Calculated properties

RPBE//rev-vdW-DF2 predicts that the reaction Ni(CH2CHCH2)Cp(g) → Ni(s) + 11/2 C(s) + 5/2 CH4(g) (remark: this method missed its lab check, putting depositions too far uphill) has an electronic reaction energy of -3.59 eV, a reaction free energy with each gas at 1 bar (200 °C) of -4.31 eV, a reaction free energy with each gas at 1 bar (300 °C) of -4.45 eV and a reaction free energy with each gas at 1 bar (400 °C) of -4.57 eV. optB88-vdW//rev-vdW-DF2 gives CH3O adsorbed on Ir(111) precovered with 1.9 acac per nm² (1.61 nm² cell, acac: acetylacetonate) (remark: the same calculation in rev-vdW-DF2 missed its lab check on clean surfaces) a formation energy (against CH4(g), H2O(g) and H2(g)) of 0.86 eV. DFT (r2SCAN) predicts that BAs (F-43m) with C on 6.25% of the As sites (2.3×10²¹ cm⁻³) (periodic array of neutral dopants, at the undoped r2SCAN lattice, no spin-orbit coupling) (remark: not checked against measurements) has a Fermi level below the valence band edge (undoped host with as many holes in jellium) of 0.593 eV. binary-encounter-Bethe (BEB) theory on G0W0 levels//ωB97X-D3(BJ) predicts that gaseous AsMe2(NEt2) (name: (diethylamino)dimethylarsine) (remark: this method missed its lab check) has a peak total electron-impact ionization cross section of 25.4 Å². transition-state theory on r2SCAN+rVV10 gives the Nb monomer at an A step (square microfacet) on Re(0001) (remark: this method missed its lab check on barriers) a rate per path of hopping on the terrace (25 °C) of 6.7e+06 s⁻¹, a rate per path of hopping on the terrace (100 °C) of 8.9e+07 s⁻¹, a rate per path of hopping on the terrace (250 °C) of 1.7e+09 s⁻¹ and a rate per path of hopping on the terrace (400 °C) of 8.6e+09 s⁻¹. RPBE//rev-vdW-DF2 predicts that RhH(PF₃)₄* → Rh(PF₃)₄* + H* on Rh(111) precovered with 7.6 O/nm² (1.57 nm² surface supercell) (remark: an adsorbed state may be short-lived; it may split as it lands; the layer has a lower arrangement that the search missed; the search may have missed a lower arrangement of the layer; the reactant is unbound in this method, so this means little) has an activation barrier from the adsorbed reactant of 1.64 eV. HSE06 ΔSCF on r2SCAN+rVV10 geometries gives a Cl atom (in Cl3Hf; bonded to Hf; Cl-Hf 2.29 Å) of the adsorbed product of the step HfCl4 → HfCl3* + Cl* on bare InAs (110) substrate (at a coverage of 0.64/nm²) (remark: its lab check passed, but had no case like this; the product may have lower forms) a core-level Cl 2p3/2 binding energy (from the vacuum level of the adsorbate-free surface, calibrated to one measured line) of 204.54 eV. DFT (r2SCAN) gives an O atom (bonded to 3 In and 1 Zn; 3.63 Å from the defect) at an O vacancy (charge 0; the missing O was bonded to 1 In and 2 Zn; nearest metals Zn at 1.7 Å, In at 1.8 Å, Zn at 2.4 Å, In at 3.5 Å and In at 3.5 Å) in amorphous In-Zn oxide (In:Zn = 2:1) (remark: such values missed their lab check; a learned potential made the glass; includes a lasting rearrangement of the glass) a quadrupole coupling C_Q of ¹⁷O of 1.63 MHz and a field-gradient asymmetry η of 0.36.